Calculated properties

PBEsol predicts that Al1 Cu1 Pd1 Zn1 [P4mm] has a volume of 13.3 Å³/atom.